Computed values

With r2SCAN, we obtain for an O atom (neighbours Zn at 1.92 Å (which has 3 O), Zn at 2.07 Å (5 O), In at 2.15 Å (5 O), In at 2.18 Å (4 O); 2.98 Å from the defect) at interstitial H (charge -1; as H on metal; nearest metals In at 1.7 Å, Ga at 3.1 Å, Ga at 3.5 Å, Zn at 3.7 Å and Ga at 3.7 Å) in a-InGaZnO$_4$ at a low density of 5.24 g/cm³ (remark: not checked against measurements; a learned potential made the glass; usually not the lowest form at this charge; without the cell's charged background, about 0.2 eV higher per unit of positive charge; with the core hole its sign may differ) an initial-state ΔBE(O 1s) vs. the O mean in the defect-free film of 0.49 eV and an initial-state ΔBE(O 1s) vs. the same atom without the defect of -0.45 eV.